Calculated properties

O5TiW in Amm2 by MACE-MPA-0 (machine-learned potential) (remark: without LO-TO splitting) → highest Γ-point phonon frequency 799 cm-1
Ag3Cl4Cu in P-43m by GFN1-xTB (tight binding) (remark: without LO-TO splitting) → highest Γ-point phonon frequency 246 cm-1
AlPO4 in I-4 by GGA-PBE (remark: without LO-TO splitting) → highest Γ-point phonon frequency 1064 cm-1
GaLi2Pt in F-43m by LDA (remark: without LO-TO splitting) → highest Γ-point phonon frequency 442 cm-1
Li2AgSbBr6 in Fm-3m by SevenNet-l3i5 (machine-learned potential) (remark: without LO-TO splitting) → highest Γ-point phonon frequency 169 cm-1
PtNiCu2Al4 in Pmmm by MACE-MPA-0 (machine-learned potential) (remark: doubtful: it relaxed to a cell whose proportions differ from the given one's by over 8%; without LO-TO splitting) → highest Γ-point phonon frequency 358 cm-1
Mg4STe3 in Cm by PET-OMat-S+D3(BJ) (machine-learned potential) (remark: without LO-TO splitting) → highest Γ-point phonon frequency 316 cm-1
Br6Cs2PbSn in P4/m by PET-OMat-S+D3(BJ) (machine-learned potential) (remark: without LO-TO splitting) → highest Γ-point phonon frequency 151 cm-1
IInNaP in R3m by PET-OMat-S (machine-learned potential) (remark: without LO-TO splitting) → highest Γ-point phonon frequency 262 cm-1
TiZr in Pm-3m, 10 GPa by EAM (force field) (remark: without LO-TO splitting) → highest Γ-point phonon frequency 260 cm-1
PtS2Se2Sn, two-dimensional crystal, isotropic in-plane strain of +1.5% by GGA-PBEsol (remark: without LO-TO splitting) → highest Γ-point phonon frequency 322 cm-1
BiHf2KO6 in Pmm2 by MACE-MPA-0 (machine-learned potential) (remark: without LO-TO splitting) → highest Γ-point phonon frequency 733 cm-1
CdSeTeZn in R3m by PET-OMat-S (machine-learned potential) (remark: without LO-TO splitting) → highest Γ-point phonon frequency 194 cm-1
NbGa3 in I4/mmm by LDA (remark: without LO-TO splitting) → highest Γ-point phonon frequency 255 cm-1
Ba2H8PbSn in P4mm by PET-MAD-S 1.6+D3(BJ) (machine-learned potential) (remark: without LO-TO splitting) → highest Γ-point phonon frequency 1296 cm-1
CdPb4Se3Te2 in Cm by GGA-PBE (remark: without LO-TO splitting) → highest Γ-point phonon frequency 136 cm-1
CdS2Zn in R3m, fixed CdZnSe2 cell by LDA (remark: without LO-TO splitting) → highest Γ-point phonon frequency 287 cm-1
La2In2N3F3 in Pm by SevenNet-l3i5+D3(BJ) (machine-learned potential) (remark: without LO-TO splitting) → highest Γ-point phonon frequency 615 cm-1
Ir2Si2Y in I4/mmm, 3 GPa by LDA (remark: without LO-TO splitting) → highest Γ-point phonon frequency 522 cm-1
AlAsIn2Sb2 in P3m1 by SevenNet-l3i5+D3(BJ) (machine-learned potential) (remark: without LO-TO splitting) → highest Γ-point phonon frequency 339 cm-1
rutile zinc fluoride in P4_2/mnm by GGA-PBE (remark: without LO-TO splitting) → highest Γ-point phonon frequency 480 cm-1; vs expt.: highest zone-centre phonon = 522 cm⁻¹ (rutile, single crystal, B2g, Raman)
AgAl2Co in P4/mmm by r²SCAN (remark: without LO-TO splitting) → highest Γ-point phonon frequency 363 cm-1
CuCoNi in I4mm by SevenNet-l3i5 (machine-learned potential) (remark: without LO-TO splitting) → highest Γ-point phonon frequency 322 cm-1
IrCoSi2 in Pmc21 by PET-OMat-S (machine-learned potential) (remark: without LO-TO splitting) → highest Γ-point phonon frequency 436 cm-1